Formula  Space group  System  Functional  Result
V2Fe  I4/mmm  -  DFT (PBEsol)  density of electronic states g(E) within roughly 0.2 eV on either side of the Fermi level 0.991 states/eV per atom; average Fermi velocity 2.912 10⁵ m/s; spin polarization near EF 26.13 %; Voigt–Reuss–Hill shear modulus 85.71 GPa; Young's modulus (Voigt–Reuss–Hill average) 228.8 GPa; elastic tensor component C11 342.5 GPa
Ga2 Hf6 Ni1  P6̄2m  -  rSCAN  density of electronic states g(E) within roughly 0.2 eV on either side of the Fermi level 0.941 states/eV per atom
Ge2 Ru1 Sn3 Y3  P6̄2m  uniaxially strained by -1.5% along [11̄00]  SG4  density of electronic states g(E) within roughly 0.2 eV on either side of the Fermi level 0.521 states/eV per atom
Au1 Co2 Lu2 Mg3 Y1  Amm2  at the lattice parameters of Mg₃YLu₂Ir₂Au  DFT (PBEsol)  density of electronic states g(E) within roughly 0.2 eV on either side of the Fermi level 0.787 states/eV per atom
Au3 La4 Li1  Pmm2  -  r2SCAN meta-GGA  density of electronic states g(E) within roughly 0.2 eV on either side of the Fermi level 0.845 states/eV per atom
Ge1 Rh1 Sc1  P6̄2m  uniaxially strained by -1.6% along [112̄0]  r2SCAN+rVV10  density of electronic states g(E) within roughly 0.2 eV on either side of the Fermi level 0.340 states/eV per atom; E_strain 2.732 meV/atom; σ_uniaxial (tensile > 0) -3.435 GPa
Cr4 Ga1  I4/m  -  DFT (PBEsol)  density of electronic states g(E) within roughly 0.2 eV on either side of the Fermi level 0.703 states/eV per atom; Voigt–Reuss–Hill shear modulus 124.5 GPa; Young's modulus (Voigt–Reuss–Hill average) 319.2 GPa; elastic tensor component C11 406.5 GPa; elastic tensor component C12 149.1 GPa; elastic tensor component C13 167.3 GPa
Ga5As2Sb3  R3m  -  vdW-DF-cx  density of electronic states g(E) within roughly 0.2 eV on either side of the Fermi level 0.036 states/eV per atom